{"formula": "α-In2Se3-type monolayer of Al2SSe2 (S-Al-Se-Al-Se from the bottom)", "case": "reversed state with the fourfold cation uppermost, in-plane lattice held at the polar value, polar state having the fourfold cation beneath", "xc": "r2SCAN+rVV10", "remark": "not checked against measurements", "Al-S distance (Al with 6 neighbors) [Å]": 2.37, "Al-Se distance (Al with 6 neighbors) [Å]": 2.67, "shortest Al-Se distance (Al with 4 neighbors) [Å]": 2.29, "longest Al-Se distance (Al with 4 neighbors) [Å]": 2.41}